DFT results

When the gas-phase dissociation LaCp2(SH)⁻ → LaCp2 + SH⁻ is calculated with ωB97M-V//ωB97X-D3(BJ) (remark: not checked against measurements), the energy change on dissociation at 0 K is 2.39 eV.
When the gas-phase dissociation NiMe2(cod)⁺ (rearranged) → NiMe(cod)⁺ + CH3 (cod: 1,5-cyclooctadiene) is calculated with ωB97M-V//ωB97X-D3(BJ) (remark: not checked against measurements; a ground state's spin is unsure), the energy change on dissociation at 0 K is 3.18 eV.
We ran ωB97M-V//ωB97X-D3(BJ) on the gas-phase dissociation La(OH)(OiPr)2⁺ → La(OH)(OiPr) + OiPr⁺ (rearranged) (remark: not checked against measurements) and found that its energy change on dissociation at 0 K is 2.20 eV.
When the gas-phase dissociation SbCl2(OSiMe3)⁻ → SbCl(OSiMe3)⁻ + Cl is calculated with ωB97M-V//ωB97X-D3(BJ) (remark: not checked against measurements), the energy change on dissociation at 0 K is 3.56 eV.